Calculated properties

At the BLYP level, GeHgK2Se4 (100) in I-42m (11.9 Å thick film) shows a calculated minimum direct band gap of 1.860 eV.
According to vdW-DF3-opt1, a neutral lead interstitial in lead tin sulfide (PbSn3S4) in Pm (32-atom supercell, referenced to the pure elements) (remark: doubtful: it includes the strain energy of another functional's geometry) has a formation enthalpy of 2.78 eV.
At the BEEF-vdW level, the (101) face of titanium tungsten germanide (Ti2WGe2) in P4/mbm (12.3 Å thick film) (remark: doubtful: it includes the strain energy of another functional's geometry) shows an E_surf of 2.09 J/m^2.
According to r2SCAN, a neutral vacant silver site (next to 2 Ag and 10 Pt) in intermetallic Pt13Ag3 in Amm2 (cell size N_atoms = 32) has a density of states within about 0.4 eV of the Fermi energy of 1.154 states/eV per atom.
According to PET-OMat-S (machine-learned potential), chlorine substituting for selenium in magnesium aluminum selenide (MgAl2Se4) in I-42m (1 out of 20) has a substitutional energy of -0.05 eV.
At the mBEEF level, CdHg2O6Se (100) in P-1 (11.9 Å thick film) shows an ionization potential of 7.37 eV.
At the HLE16 level, In substituting for Ga (site 3 of 3) in Ga3B2P5 in R3m (1 in 9) shows a calculated largest energy gap near the Fermi level of 0.978 eV and a calculated energy gap between occupied and unoccupied states of 0.978 eV.
According to HSE03, iron substituting for manganese in rubidium manganese selenide (Rb2MnSe2) in Ibam (1 out of 6) (remark: not the ground state) has a calculated largest energy gap near the Fermi level of 2.401 eV, a calculated energy gap between occupied and unoccupied states of 2.401 eV, a cell spin magnetic moment of 29 μ_B and a largest atomic spin magnetic moment of 4.462 μ_B.
At the v2-sregTM level, niobium chromium nitride (Nb4CrN5) in I4/m shows a magnetization M of 0.26 μB/atom.
At the HSE06 level, K2HfH4F2 in Amm2 shows a calculated band-gap energy of 4.91 eV.
According to r2SCAN, Ga2SSeTe in Cc has a me* of 0.25 m0.
According to vdW-DF2, the (110) face of molybdenum nickel phosphide (MoNiP) in Pnma (9.2 Å thick film) has a density of states within about 0.2 eV of the Fermi energy of 0.782 states/eV per atom.